Compound & Space group & Functional & Result \\
\hline
Sr$_3$Mn$_2$WO$_9$ & No. 164 & r2SCAN & minimum tungsten–oxygen bond distance d$_{min}$ 1.91 angstrom; minimum manganese–oxygen bond distance d$_{min}$ 1.93 angstrom; minimum strontium–oxygen bond distance d$_{min}$ 2.68 angstrom \\
FeCr$_2$Te$_4$ & No. 12 & r2SCAN & minimum chromium–tellurium bond distance d$_{min}$ 2.74 angstrom; minimum iron–tellurium bond distance d$_{min}$ 2.76 angstrom \\